Calculated properties

Formula  System  Theory  Remark  Segregation energy at the most favorable segregation site, referenced to the lowest-energy bulk Mo site (negative means segregation is favorable) [eV]
Ag at the Σ5 (001) twist grain boundary in bcc Mo  1.01 solute atoms per nm²  RPBE  the same calculation in r2SCAN missed its lab check  -0.87